Computed values

r²SCAN+rVV10 run on Ga2Si3Se2 [P-3m1], (10-12) surface finished: surface energy = 1.12 J/m^2
r²SCAN run on Zr₆Ta₂O₁₇ [Ima2], (100) slab finished: surface energy = 1.61 J/m^2
r²SCAN run on CaGdCoNi₃ [R3m], (11-23) slab finished: surface energy = 1.35 J/m^2
r²SCAN+rVV10 run on Sc₃AlO [Pm-3m], (110) slab finished: surface energy = 1.83 J/m^2
r²SCAN+rVV10 run on Nd(OH)₂F [P2₁/m], (001) slab finished: surface energy = 0.62 J/m^2
r²SCAN+rVV10 run on Sc₃GeTe₂ [Immm], (001) slab finished: surface energy = 0.67 J/m^2
r²SCAN run on Be₄Pd₂Se₅S [P-4m2], (116) slab finished: surface energy = 0.62 J/m^2
r²SCAN run on IrInAs [F-43m], (331) slab (remark: perhaps lowered by a distortion) finished: surface energy = 0.66 J/m^2
r²SCAN run on AgCu₂AlGeS₅ [Cc], (111) slab (remark: may be polar) finished: surface energy = 0.52 J/m^2
r²SCAN+rVV10 run on K₂Mg₄Bi₂TeSe [P2₁], (102) slab finished: surface energy = 0.39 J/m^2
r²SCAN+rVV10 run on Zn₄SbPI₂ [I-42m], (001) slab (remark: may be polar) finished: surface energy = 0.81 J/m^2
r²SCAN run on HfTiO [Cmmm], (310) slab finished: surface energy = 1.92 J/m^2
r²SCAN run on NaAg₂ [Fd-3m], (331) slab finished: surface energy = 0.72 J/m^2
r²SCAN run on Sr₇Bi₂F₁₀ [I4/mmm], (105) slab finished: surface energy = 0.52 J/m^2
r²SCAN+U run on Cu₂Ta₄O₁₁ [C2], (021) slab finished: surface energy = 1.09 J/m^2
r²SCAN run on AcBeSi [P63/mmc], (11-24) surface finished: surface energy = 1.19 J/m^2